TiSnO₄ [#109] was studied in HSE, where its energy of mixing from TiO2 and SnO2 in the P42/mnm structure equals 42.40 meV/atom.